{"formula": "the reaction MoNF5* → MoNF4* + F* on Mo/N-terminated β-Mo2N(001)", "xc": "r²SCAN+rVV10//rev-vdW-DF2", "remark": "the same calculation in rev-vdW-DF2 missed its lab check; may include the slab's own magnetism", "reaction barrier measured from the adsorbed reactant [eV]": 0.59}
{"formula": "the reaction Ti(N(CH3)2)4* → Ti(CH3NCH2)(N(CH3)2)3* + H* on Si-terminated C54-TiSi2(111) precovered with 8.8 Si per nm²", "case": "1.82 nm² cell", "xc": "rev-vdW-DF2", "remark": "this method missed its lab check on clean surfaces' barriers; the barrier may be far too high, as the path may not begin at the reactant's lowest pose; the search may have missed a lower arrangement of the layer", "reaction barrier measured from the adsorbed reactant [eV]": 1.23, "apparent activation barrier, referenced to the gas-phase reactant [eV]": -0.45}
{"formula": "reaction SiClF* → SiF* + Cl* on Ru/Si-terminated CsCl-type RuSi(110)", "xc": "r²SCAN+rVV10//rev-vdW-DF2", "remark": "the same calculation in rev-vdW-DF2 missed its lab check", "reaction barrier measured from the adsorbed reactant [eV]": 0.64}
{"formula": "reaction cyclo[C(CF3)CHC(CF3)OSiO]* → SiOC(CF3)(CHC(CF3)(O))* on Ir(211)", "xc": "r²SCAN+rVV10//rev-vdW-DF2", "remark": "the same calculation in rev-vdW-DF2 missed its lab check", "reaction barrier measured from the adsorbed reactant [eV]": 0.59}
{"formula": "CH3CNHCH3_ad → CH3CNHCH2_ad + H_ad on δ-Ni2Si (100) (Ni-terminated, axes b < a < c)", "xc": "r²SCAN+rVV10//rev-vdW-DF2", "remark": "the same calculation in rev-vdW-DF2 missed its lab check", "reaction barrier measured from the adsorbed reactant [eV]": 0.66}
{"formula": "the reaction Ta(CH3)3Cl* → Ta(CH3)3* + Cl* on N-terminated ε-TaN(10-11)", "xc": "optB88-vdW//rev-vdW-DF2", "remark": "the same calculation in rev-vdW-DF2 missed its lab check", "reaction barrier measured from the adsorbed reactant [eV]": 0.16}
{"formula": "decomposition of surface-bound CH3CH2CH to surface-bound CH3CH2C and hydrogen adatom on Pt(111)", "xc": "optB88-vdW//rev-vdW-DF2", "remark": "the same calculation in rev-vdW-DF2 missed its lab check; the saddle has no imaginary mode on a rigid slab; the saddle is mainly another motion than the bond's breaking", "reaction barrier measured from the adsorbed reactant [eV]": 0.25}
{"formula": "reaction Ti(N(CH3)2)2Cl2* → Ti(N(CH3)2)Cl2* + N(CH3)2* on N/Ti-terminated TiN(100)", "xc": "rev-vdW-DF2", "remark": "this method missed its lab check", "reaction barrier measured from the adsorbed reactant [eV]": 1.63, "apparent activation barrier, referenced to the gas-phase reactant [eV]": -1.75}
{"formula": "the reaction IrI* → Ir* + I* on Si-terminated IrSi(011) (axes b < a < c)", "xc": "optB88-vdW//rev-vdW-DF2", "remark": "the same calculation in rev-vdW-DF2 missed its lab check; the top lies below the separated reactants or products", "reaction barrier measured from the adsorbed reactant [eV]": 0.50}
{"formula": "the reaction CHC(C)C(CH3)CO* → CCC(CH3)CO* + CH* on Ru(10-15)", "xc": "rev-vdW-DF2", "remark": "this method missed its lab check", "reaction barrier measured from the adsorbed reactant [eV]": 1.23}
{"formula": "AlH2* → AlH* + H* on Al/Co-terminated CoAl(110)", "xc": "RPBE//rev-vdW-DF2", "reaction barrier measured from the adsorbed reactant [eV]": 0.04}
{"formula": "Ta(CO)3(ads) → Ta(CO)2(ads) + CO(ads) on Al3Ta(110) with Al termination", "xc": "optB88-vdW//rev-vdW-DF2", "remark": "the same calculation in rev-vdW-DF2 missed its lab check", "reaction barrier measured from the adsorbed reactant [eV]": 1.52}
{"formula": "Rh(111): Rh(CH3C(O)CHC(CH2)O)(C2H4)2* -> Rh(C2H4)2* + CH3C(O)CHC(CH2)O*", "xc": "rev-vdW-DF2", "remark": "this method missed its lab check", "reaction barrier measured from the adsorbed reactant [eV]": 0.43}
{"formula": "the reaction SiHI3* → SiI3* + H* on Ni/Si-terminated NiSi(111)", "xc": "optB88-vdW//rev-vdW-DF2", "remark": "the same calculation in rev-vdW-DF2 missed its lab check; further bonds break past the saddle", "reaction barrier measured from the adsorbed reactant [eV]": 0.12, "apparent activation barrier, referenced to the gas-phase reactant [eV]": -0.74}
{"formula": "reaction Al(acac)* → Al* + acac* on Al/Rh-terminated RhAl(110)", "case": "acac: acetylacetonate", "xc": "RPBE//rev-vdW-DF2", "remark": "the saddle has no imaginary mode on a rigid slab; the barrier may be too low, as DFT didn't follow the whole path; DFT didn't follow the whole path", "reaction barrier measured from the adsorbed reactant [eV]": 3.19}
{"formula": "CCHCHC* dissociation to 2 CHC* on Ni(111)", "xc": "rev-vdW-DF2", "remark": "this method missed its lab check", "reaction barrier measured from the adsorbed reactant [eV]": 1.38}
{"formula": "acac loss from adsorbed MoO2(acac), giving MoO2* + acac*, on Mo(321)", "case": "acac: acetylacetonate", "xc": "optB88-vdW//rev-vdW-DF2", "remark": "the same calculation in rev-vdW-DF2 missed its lab check; a lower path, on which other bonds change too, may exist; a much lower path may exist", "reaction barrier measured from the adsorbed reactant [eV]": 1.53}
{"formula": "surface reaction W(CH3)3(CH)_ads → W(CH3)2(CH)_ads + CH3_ads over W(110)", "xc": "r²SCAN+rVV10//rev-vdW-DF2", "remark": "the same calculation in rev-vdW-DF2 missed its lab check", "reaction barrier measured from the adsorbed reactant [eV]": 0.21}
{"formula": "surface reaction CHC(C)O_ads → CCO_ads + CH_ads over Cu(111)", "xc": "RPBE//rev-vdW-DF2", "remark": "a lower path, on which other bonds change too, may exist", "reaction barrier measured from the adsorbed reactant [eV]": 0.56}
{"formula": "decomposition of surface-bound CF3 to surface-bound CF2 and fluorine adatom on Co(0001)", "xc": "rev-vdW-DF2", "remark": "this method missed its lab check", "reaction barrier measured from the adsorbed reactant [eV]": 0.20}
{"formula": "*CH3CCHCCH2 → *CH3CCHCCH + *H on NiSi2(111) (Si-terminated)", "xc": "r²SCAN+rVV10//rev-vdW-DF2", "remark": "the same calculation in rev-vdW-DF2 missed its lab check", "reaction barrier measured from the adsorbed reactant [eV]": 1.46}
{"formula": "elementary step SiH2F2* → SiHF2* + H* on the Si-terminated (011) surface of PtSi (axes b < a < c)", "xc": "optB88-vdW//rev-vdW-DF2", "remark": "the same calculation in rev-vdW-DF2 missed its lab check", "reaction barrier measured from the adsorbed reactant [eV]": 0.45, "apparent activation barrier, referenced to the gas-phase reactant [eV]": 0.14}
{"formula": "the reaction TaHCp2* → TaH(Cp)* + (Cp)* on Si-terminated TaSi2(10-12)", "xc": "RPBE//rev-vdW-DF2", "remark": "the barrier may be far too high, as the path may not begin at the reactant's lowest pose", "reaction barrier measured from the adsorbed reactant [eV]": 1.20}
{"formula": "dissociation of adsorbed C2H2 into 2 adsorbed CH on Si-terminated TiSi(210) (b < c < a setting)", "xc": "rev-vdW-DF2", "remark": "this method missed its lab check", "reaction barrier measured from the adsorbed reactant [eV]": 1.34, "apparent activation barrier, referenced to the gas-phase reactant [eV]": -1.24}